Calculations on orthorhombic C2 Pt1 Tb1 [Amm2, No. 38] with DFT-PBEsol yield a volume of 13.6 Å³ per atom.
With rev-vdW-DF2, we obtain for rhombohedral C3 Ti2 V2 [R3m, No. 160] (-2% biaxial strain in the (0001) plane) a density of states within about 0.2 eV of the Fermi level of 0.473 states/eV per atom.
With vdW-DF3-opt2, we obtain for orthorhombic C1 Cl2 Se4 [Pna2_1, No. 33] (remark: doubtful: it relaxed to a cell whose proportions differ from the given one's by over 8%) a volume of 24.7 Å³ per atom.
Calculations on α-MnSO4 (+3% shear strain between [010] and [100]) with DFT-PBEsol yield a mean electron effective mass of 1.73 electron masses.
Calculations on SrAg2SeTe [P3m1] with DFT-PBEsol (remark: doubtful: the gap is so narrow that the bands may be inverted) yield a hole mass (harmonic mean over directions) of 0.142 m_e.
Calculations on monoclinic Ge2 Ir1 Ni1 [P2_1/c, No. 14] with DFT-r2SCAN yield a shortest distance from Ge to its first shell of neighbours of 2.363 Å and a longest distance from Ge to its first shell of neighbours of 2.961 Å.
Calculations on YIn4 [P21/m] with DFT-PBEsol yield a bulk modulus of 59 GPa.
Calculations on orthorhombic Mo2 Re1 S8 V1 [Imm2, No. 44] (+2.4% biaxial strain in the (010) plane) with rev-vdW-DF2 (remark: doubtful: the gap is so narrow that the bands may be inverted) yield a mean electron effective mass of 0.79 electron masses.
With PET-OMat-S+D3(BJ) (machine-learned potential), we obtain for hexagonal N [P6_3/mmc, No. 194] (+2% biaxial strain in the (0001) plane, other dimensions held) an energy relative to the unstrained cell of 0.294 meV/atom and a mean in-plane stress, positive in tension of 0.084 GPa.
With DFT-r2SCAN, we obtain for monoclinic Al5 As7 Ga3 P1 [Pm, No. 6] a hole mass (harmonic mean over directions) of 0.227 m_e.
Calculations on Si [C2/m] with DFT-r2SCAN yield a lowest optical phonon at the zone centre (negative if imaginary) of 96.38 cm⁻¹.
With PET-OMat-S (machine-learned potential), we obtain for orthorhombic Hf1 Mn2 Ta1 [Cmmm, No. 65] a volume of 15.0 Å³ per atom.
With DD-r2SCANH, we obtain for Pb2H2Cl4 [P21/c] a calculated band gap of 2.03 eV.
With SevenNet-0 (machine-learned potential), we obtain for CaPdPO6 [P312] a volume of 11.9 Å³ per atom.
With rMS-RPBEl, we obtain for tetragonal O4 W1 Y1 [I4_1/a, No. 88] a density of states within about 0.4 eV of the Fermi level of 0.536 states/eV per atom.
Calculations on monoclinic Ag4 Pt4 Sc1 Y3 [Cm, No. 8] (+1.2% uniaxial strain along [100]) with DFT-r2SCAN yield a lattice constant a of 9.155 Å, a lattice constant b of 11.08 Å, a lattice constant c of 5.227 Å, a density of 10.62 g/cm³, a mean distance to the nearest neighbour of 2.803 Å and a shortest distance from Y to its first shell of neighbours of 2.852 Å.
Calculations on hexagonal Mn1 Ni6 Pd1 [P-6m2, No. 187] with PET-OMat-S (machine-learned potential) yield a shear modulus (Hill average) of 69.36 GPa, a Young's modulus (Hill average) of 184.7 GPa, an elastic constant C11 of 290.9 GPa, an elastic constant C12 of 144.7 GPa, an elastic constant C13 of 113.3 GPa and an elastic constant C33 of 319.4 GPa.
With r2SCAN+rVV10, we obtain for MnBr3 [R-3] (no spin) an energy relative to the ferromagnetic start of 2279 meV per Mn atom.
With MACE-MPA-0 (machine-learned potential), we obtain for rhombohedral N5 Ti1 V2 Zr2 [R3m, No. 160] a volume of 10.2 Å³ per atom.
With PET-MAD-S 1.6 (machine-learned potential), we obtain for Cd4GeSiO8 [P2/m] (+2.4% biaxial strain in the (010) plane) an energy relative to the unstrained cell of 14.48 meV/atom and a mean in-plane stress, positive in tension of 8.368 GPa.
Calculations on tetragonal Co1 Ni3 V4 [P4/mmm, No. 123] with SevenNet-0 (machine-learned potential) yield an elastic constant C11 of 145.3 GPa, an elastic constant C12 of 175.8 GPa, an elastic constant C13 of 133.4 GPa, an elastic constant C33 of 279.1 GPa and an elastic constant C44 of 66.85 GPa.
With DFT (LDA), we obtain for monoclinic Pt1 S6 Ti1 V1 [Cm, No. 8] (-1% biaxial strain in the (010) plane) a volume of 16.8 Å³ per atom.
With PET-MAD-S 1.6 (machine-learned potential), we obtain for CdPbAs2 [I-42d] an elastic constant C44 of 27.10 GPa, a Poisson's ratio (Hill average) of 0.326, a longitudinal speed of sound in a polycrystal of 3.407 km/s, a transverse speed of sound in a polycrystal of 1.730 km/s and an elastic Debye temperature of 186.0 K.
With DFT (LDA), we obtain for tetragonal Cd1 Mg1 S2 [P4/mmm, No. 123] a shear modulus (Hill average) of 47.04 GPa, a Young's modulus (Hill average) of 119.9 GPa, an elastic constant C11 of 151.0 GPa, an elastic constant C12 of 61.16 GPa, an elastic constant C13 of 53.31 GPa and an elastic constant C33 of 158.3 GPa.